Formula & Symmetry & Case & Functional & DOS near E$_{F}$ (about ±0.4 eV) [states/eV per atom] \\
\hline
orthorhombic InCuO (indium copper oxide) & Aem2 & uniaxial strain ε = -1% along [100] & r2SCAN meta-GGA & 0.161 \\